DFT results

Q: What does RPBE give for the fcc Al Σ9 (221)/[1-10] symmetric tilt GB with Bi substituted for Al (80-site bicrystal, 5.6 Å wide at its narrowest, GBs every 14 Å, one Bi atom per 0.48 nm² of GB, strained along the GB normal at 0 K with lateral lattice constants fixed, ε = 0 at the pristine bicrystal length, positive = tensile) (remark: not fully relaxed; a rearranged structure's, as it has already given way in part)?
A: The σnn(ε = 24%) is 4.8 GPa.

Task: estimate the PBEsol result for the Σ3 (11-1)/(-1-15)[1-10] asymmetric tilt grain boundary in fcc Cu (39-site bicrystal, 2.5 Å wide at its narrowest, GBs every 14 Å, 450 eV basis cutoff, strained along the GB normal at 0 K with lateral lattice constants fixed, ε = 0 at the pristine bicrystal length, positive = tensile) (remark: a rearranged structure's, as it has already given way in part).
Answer: σnn(ε = 12%) 16.7 GPa, σnn(ε = 15%) 19.0 GPa, σnn(ε = 15.75%) 19.4 GPa and σnn(ε = 16.5%) 15.4 GPa

Q: What does RPBE give for the symmetric [1-100]-tilt grain boundary on (11-22) in hcp Ru (44-site bicrystal, 4.7 Å wide at its narrowest, GBs every 13 Å, 450 eV basis cutoff, strained along the GB normal at 0 K with lateral lattice constants fixed, ε = 0 at the pristine bicrystal length, positive = tensile) (remark: a rearranged structure's, as it has already given way in part)?
A: The σnn(ε = 15%) is 32.7 GPa, the σnn(ε = 18%) is 33.4 GPa and the σnn(ε = 18.75%) is 33.5 GPa.

Task: estimate the r2SCAN result for a perfect crystal of bcc W (pulled normal to (112) at 0 K with the lateral lattice held and no shear, in its smallest cell, which allows no slip, tension positive).
Answer: σnn(ε = 18%) 46.2 GPa, σnn(ε = 21%) 48.4 GPa, σnn(ε = 24%) 49.9 GPa, σnn(ε = 27%) 50.9 GPa, σnn(ε = 30%) 51.4 GPa and σnn(ε = 33%) 51.6 GPa